DFT results

When unstrained CoSi (cubic, P213) is measured, the density is 6.6 g/cm³. Within r2SCAN, cobalt monosilicide (CoSi) (space group Pnma) (-1.2% equibiaxial strain in (001)) is found to have a lattice constant a of 5.187 Å, a lattice constant b of 2.858 Å, a lattice constant c of 6.038 Å, a density of 6.457 g/cm³, a mean distance to the nearest neighbour of 2.256 Å and a shortest distance from Co to its first shell of neighbours of 2.256 Å.
Within RPA@r²SCAN, MgHfIrGa (space group F-43m) is found to have a formation energy of -0.53 eV per atom.
AuGaTe2 (space group I-42d) was studied in BEEF-vdW, where its shear modulus (Hill average) equals 17.09 GPa, its Young's modulus (Hill average) equals 45.13 GPa, its elastic constant C11 equals 57.36 GPa, its elastic constant C12 equals 34.76 GPa, its elastic constant C13 equals 34.77 GPa and its elastic constant C33 equals 53.50 GPa.
MgDyAlPb2 (space group P3m1) was studied in PET-OMat-S (machine-learned potential), where its volume equals 27.7 Å³ per atom.
RbBC (space group P63/mmc) was studied in HSE06, where its computed band gap equals 0.66 eV.
Within HSE06, Pb3HgS2Se2 (space group R3m) is found to have a volume of 26.7 Å³ per atom.
MoMnAl (space group I4mm) was studied in LAK, where its density of states within about 0.2 eV of the Fermi level equals 0.486 states/eV per atom and its mean Fermi velocity equals 3.500 10⁵ m/s.
Zr4O2SbS (space group P-6m2) was studied in PBEsol, where its formation energy equals -1.77 eV per atom.
Within SevenNet-l3i5 (machine-learned potential), Al2GeS (space group I-42d) is found to have an elastic constant C44 of 20.01 GPa, a Poisson's ratio (Hill average) of 0.374, a longitudinal speed of sound in a polycrystal of 5.552 km/s, a transverse speed of sound in a polycrystal of 2.490 km/s and an elastic Debye temperature of 294.7 K.
CrC (space group Fm-3m) was studied in SOGGA, where its net magnetic moment equals 0.34 μB per atom.
Within r²SCAN+rVV10, ZrVSe4 (space group C2/m) is found to have a formation energy of -1.15 eV per atom.
SrY2F8 (space group C2/m) was studied in vdW-DF-cx, where its formation energy equals -4.33 eV per atom.
NaGeSb (space group P63mc) was studied in HSE06, where its volume equals 28.0 Å³ per atom.
Mg2InN (space group R-3m) was studied in PET-OMat-S (machine-learned potential), where its lowest optical phonon at the zone centre (negative if imaginary) equals 40.69 cm⁻¹.
In the lab, AgGaSe2 (I-42d) shows a band gap of 1.83 eV. Within HSE06, silver selenogallate (AgGaSe2) (space group P-4m2) is found to have a computed smallest direct gap of 0.943 eV.
K2GaH5 (space group P4/mmm) was studied in N12 (remark: without LO-TO splitting), where its highest zone-center phonon frequency equals 1429 cm⁻¹.